- vertical PbI$_2$/PtO$_2$ heterostructure of monolayers: r2SCAN+rVV10 with HSE06 band edges conduction band lineup (PbI$_2$ measured from PtO$_2$) 0.366 eV
- vertical PbI$_2$/BiITe heterostructure of monolayers: r2SCAN+rVV10 with HSE06 band edges conduction band lineup (PbI$_2$ measured from BiITe) 0.404 eV
- vertical PtSeS/PbI$_2$ heterostructure of monolayers: r2SCAN+rVV10 with HSE06 band edges conduction band lineup (PtSeS measured from PbI$_2$) -0.242 eV
- vertical BiBrTe/ZrNBr heterostructure of monolayers: r2SCAN+rVV10 with HSE06 band edges conduction band lineup (BiBrTe measured from ZrNBr) -0.183 eV
- vertical GeBi$_2$Te$_4$/CdI$_2$ heterostructure of monolayers: r2SCAN+rVV10 with HSE06 band edges conduction band lineup (GeBi$_2$Te$_4$ measured from CdI$_2$) -1.214 eV
- GeBi2Te4 on GaS: r2SCAN+rVV10 with HSE06 band edges conduction band lineup (GeBi$_2$Te$_4$ measured from GaS) -1.262 eV
- MoSeTe on BiClTe: r2SCAN+rVV10 with HSE06 band edges conduction band lineup (MoSeTe measured from BiClTe) 1.115 eV
- vertical BiI$_3$/InSe heterostructure of monolayers: r2SCAN+rVV10 with HSE06 band edges conduction band lineup (BiI$_3$ measured from InSe) -0.694 eV
- vertical In2Se3-oct/PbI$_2$ heterostructure of monolayers: r2SCAN+rVV10 with HSE06 band edges conduction band lineup (In$_2$Se$_3$-oct measured from PbI$_2$) -1.026 eV
- BiTeI on HfNCl: r2SCAN+rVV10 with HSE06 band edges conduction band lineup (BiTeI measured from HfNCl) -1.221 eV
- vertical BiTeI/BiTeCl heterostructure of monolayers: r2SCAN+rVV10 with HSE06 band edges conduction band lineup (BiTeI measured from BiTeCl) 0.521 eV
- Bi2Te3 on phosphorene: r2SCAN+rVV10 with HSE06 band edges conduction band lineup (Bi$_2$Te$_3$ measured from phosphorene) -1.311 eV